Calculated properties

When Cs2RuBr5Cl [I4mm] is calculated with MACE-MPA-0 (machine-learned potential) (remark: doubtful: the cell and its end members may not have kept one structure), the energy of mixing from Cs2RuBr6 and Cs2RuCl6 in the Fm-3m structure is 1.745 meV/atom.